Within PBEsol, a neutral Rb vacancy in CsRbH2 in P4/mmm (32-atom cell, from the pure elements) is found to have a formation energy of 2.12 eV.